With r²SCAN, we obtain for the (110) surface of La3NOS2 (C2/m) (7.8 Å film) an ionization potential of 3.94 eV.
With HSE, we obtain for Mn substituting for V in wolframite-type InVO4 (P2/c) (1 in 4) a calculated widest gap near the Fermi level of 1.901 eV, a calculated gap between filled and empty levels of 0.783 eV, a net spin moment of the cell of 2 μB and a largest spin moment on one atom of 2.617 μB.
Calculations on Sn substituting for In in Pd2InGa (P4/mmm) (1 in 8) with r²SCAN yield a lattice constant a of 3.096 Å, a lattice constant c of 6.718 Å, a mean distance from the doped site to its 14 nearest neighbours of 3.025 Å and a change in volume per atom of 0.626 %.
Calculations on the (100) surface of YMn2Ge2 (I4/mmm) (7.8 Å film) with HSE yield a magnetic moment of 1.43 μB/atom.
Calculations on strontium indate (Fd3̄m) with r2SCAN+D3(BJ)-ATM yield a calculated widest gap near the Fermi level of 2.419 eV and a calculated gap between filled and empty levels of 2.419 eV. Experimentally, SrIn2O4 (tunnel structure, Pnma) has a band gap of 3.6 eV.
With GGA-PBEsol, we obtain for BaSr₃Ni₂O₈ (Amm2) a formation energy of -2.02 eV/atom.
With evGW@r2SCAN, we obtain for K₃NbSeTe₃ (R3m) a calculated widest gap near the Fermi level of 2.795 eV and a calculated gap between filled and empty levels of 2.795 eV.
Calculations on a (112̄0) slab of lanthanum scandate (P6̄m2) (8.9 Å slab) with DFT-LDA (remark: doubtful: it includes the strain energy of another functional's geometry) yield a surface energy of 1.81 J/m2.
With HSE, we obtain for a neutral Ba vacancy in Ba2CuO2F2 (I4/mmm) (35-atom cell) a density of states within about 0.4 eV of the Fermi level of 0.111 states/eV per atom.
Calculations on a (101̄0) slab of ScAl₅N₆ (P31m) (9.6 Å slab) with HSE yield a calculated smallest direct gap of 4.299 eV.
With r2SCAN+SOC, we obtain for Sb_Ta in TaWN (P4/nmm) (1/8 substitution) a substitution energy of 5.49 eV.
Calculations on Pt₃Au₂Cu₄ (C2/m) with PET-OMat-S (machine-learned potential) yield a formation energy of -0.09 eV/atom.
Calculations on B substituting for C (site 2 of 3) in NbSi4C5 (I-4m2) (1 in 25) with PET-OMat-S (machine-learned potential) yield a substitution energy of 1.54 eV.
Calculations on Te_S (site 3 of 3) in CaPS₃ (P2₁/c) (1/24 substitution) with HISS (remark: doubtful: the cell isn't fully relaxed) yield a calculated widest gap near the Fermi level of 4.077 eV and a calculated gap between filled and empty levels of 4.077 eV.
With r²SCAN, we obtain for F substituting for B in VB2 (P-3m1) (1 in 36) a lattice constant a of 2.999 Å, a lattice constant c of 3.035 Å, a mean distance from the doped site to its 3 nearest neighbours of 1.975 Å and a change in volume per atom of 1.669 %.
With r²SCAN, we obtain for a neutral Cu vacancy in TaIr2Cu (P4/mmm) (32-atom cell) a density of states within about 0.4 eV of the Fermi level of 0.274 states/eV per atom.
Calculations on Oᵢ⁰ in TiNb₂Al₉ (Fmmm) (36 atoms/cell) with r2SCAN+D3(BJ) yield a density of states within about 0.4 eV of the Fermi level of 0.286 states/eV per atom.
With HSEsol, we obtain for ScCu5Ga6Si (Cm) (close pair) (remark: doubtful: it includes the strain energy of another functional's geometry) an interaction energy of the pair (negative for attraction) of 0.101 eV.
Calculations on a (010) slab of InAl₂As₃ (Cc) (18.5 Å slab) with r²SCAN yield an electron affinity of 4.01 eV.
With vdW-DF-cx, we obtain for B_C in LiCO₂ (P2₁/c) (1/8 substitution) a net spin moment of the cell of 1 μB and a largest spin moment on one atom of 0.190 μB.
With HSE, we obtain for a (112̄0) slab of BaMg₂Au (R3m) (4.8 Å slab) (remark: doubtful: it includes the strain energy of another functional's geometry) a surface energy of 0.54 J/m2.
With HSE, we obtain for P_S (next to 2 Mg and 2 Zn) in MgZn₅S₃Se₃ (Cm) (dopant: P, 16.7%) a calculated widest gap near the Fermi level of 2.574 eV and a calculated gap between filled and empty levels of 0.000 eV.
With HSE, we obtain for a (112̄0) slab of Ba₂SnTe₃ (P3̄m1) (9.5 Å slab) an ionization potential of 4.27 eV.
Calculations on Ca₂LaInSe₃S (Pm) with HSE yield a volume of 27.8 Å³/atom.